cubic Al2CuNi (No. 225), (110) surface plane, no spin
functional: DFT (r2SCAN)
E_vac − EF: 4.8 eV

orthorhombic AsOsS (No. 61)
functional: r2SCAN+rVV10
shear modulus: 136 GPa
Young's modulus E: 330 GPa